DFT results

Task: estimate the r²SCAN+rVV10 result for the reaction RuCpEt(CO)2 → Ru(C5H5)(CO)2* + Et* (RuCpEt(CO)2 = dicarbonyl(cyclopentadienyl)(ethyl)ruthenium) at a full inhibitor layer of bis(dimethylamino)dimethylsilane (bound by SiMe2(NMe2)2 → SiC4H12N* + C2H6N*; 1.1 per nm²) on clean TiN(100) (1.78 nm² cell) (remark: its electronic state is in doubt; other bonds change too; the inhibitors move aside, over an unknown barrier).
Answer: Bader partial charge on the reacting Ti atom in the transition-state structure 1.85 e, Bader partial charge on the reacting Ru atom in the transition-state structure 0.69 e and Bader partial charge on the reacting C atom in the transition-state structure -0.22 e

Q: What does rev-vdW-DF2//r²SCAN+rVV10 give for HfCl4 adsorbed on a full inhibitor layer of octylphosphonic acid (bound by OctPO3H2 → PC8H18O3* + ½ H2; 5.4 per nm²) on clean Cu(111) surface (1.48 nm² cell) (remark: not checked against measurements)?
A: The energy of molecular adsorption, with negative values meaning bound is -0.28 eV.

Q: What does r²SCAN+rVV10 give for the reaction O-H* + Hf(NO3)4 → O-Hf(NO3)3* + HNO3 at a full inhibitor layer of butanethiol (bound by BuSH + OH* → C4H9S* + H2O; 3.3 per nm²), less one molecule per cell, on a-HfO2 with a surface OH coverage of 6.7 per nm² (1.19 nm² cell) (remark: an unconfirmed saddle; one patch of a glass that a learned potential made)?
A: The Bader partial charge on the reacting H atom in the transition-state structure is 0.64 e and the Bader partial charge on the reacting Hf atom in the transition-state structure is 2.73 e.

Task: estimate the transition-state theory on HSE06-D3(BJ)//r²SCAN+rVV10 result for the reaction N-H* + RuCp2 → N-Ru(C5H5)* + CpH (RuCp2 = bis(cyclopentadienyl)ruthenium) on α-cristobalite SiO2(101) slab terminated with NH2 at 4.9 groups/nm² (1.63 nm² cell, gas at 10 Pa) (remark: r2SCAN+rVV10 missed its lab check on sticking probabilities; a higher saddle may lie on the way; the slab has a lower form; the surface is metastable, as it has a lower form).
Answer: log10(r_net / s⁻¹) per site at 150 °C, competing reactions neglected -22.2, log10(r_net / s⁻¹) per site at 250 °C, competing reactions neglected -17.9, log10(r_net / s⁻¹) per site at 350 °C, competing reactions neglected -15.0 and log10(r_net / s⁻¹) per site at 450 °C, competing reactions neglected -12.9

Task: estimate the transition-state theory on r²SCAN+rVV10 result for the reaction HfCp(NMe2)3 → C11H22HfN3* + H* (by C-H scission; HfCp(NMe2)3 = (cyclopentadienyl)tris(dimethylamido)hafnium) at a full inhibitor layer of octylphosphonic acid (bound by OctPO3H2 → PC8H18O3* + ½ H2; 5.7 per nm²) on clean Ru(0001) surface (1.57 nm² cell, gas at 10 Pa) (remark: not checked against measurements; a structure isn't fully relaxed; a surface atom is drawn up, over an unknown barrier; from a constrained structure, not a true saddle; with estimated vibrations).
Answer: activation energy of the reaction from the adsorbed state, from the local Arrhenius slope at 250 °C 8.82 eV, log10 of the prefactor of the reaction from the adsorbed state in s⁻¹ at 250 °C 8.4, decadic logarithm of the rate coefficient in s⁻¹ for reaction out of the adsorbed state at 250 °C -76.6 and log10 of the fraction of impinging molecules that react at 250 °C -92.0

Task: estimate the optB88-vdW//r²SCAN+rVV10 result for tetrakis(dimethylamido)hafnium adsorbed on a full inhibitor layer of benzenethiol (bound by PhSH → C6H5S* + ½ H2; 2.0 per nm²), less one molecule per cell, on clean W(110) surface (1.48 nm² cell) (remark: not checked against measurements).
Answer: energy of molecular adsorption, with negative values meaning bound -1.95 eV

Task: estimate the transition-state theory on r²SCAN+rVV10 result for tetrakis(dimethylamido)hafnium adsorbed on a full inhibitor layer of butanethiol (bound by BuSH → C4H9S* + ½ H2; 5.0 per nm²), less one molecule per cell, on Mo(110) with a (2×1) overlayer of 0.5 ML O in threefold hollow sites (1.82 nm² cell, gas at 10 Pa) (remark: not checked against measurements; the reference layer relaxed to a lower form; with estimated vibrations).
Answer: lg θ_eq for molecular adsorption at 250 °C, with no reactions considered -9.2